[r2SCAN+rVV10] Eu3AsSe2 (space group Immm): magnetization = 1.40 T, spin polarisation P(EF) = 100 %